Calculated properties

| Crystal | Space group | Method | Result |
|---|---|---|---|
| monoclinic In$_4$SeCl$_2$ | No. 9 | r2SCAN+rVV10 | volume per atom 27.5 Å3/atom |
| tetragonal La$_2$RhIn | No. 123 | r2SCAN+rVV10 | net magnetization 0.00 Bohr magnetons per atom |